First-principles data

r2SCAN+U run on CaV3O8 in P21/m finished: shear modulus G = 46 GPa, tensile modulus = 110 GPa
r2SCAN+rVV10 run on TlSbO3 in P6322 finished: shear modulus G = 26 GPa, tensile modulus = 65 GPa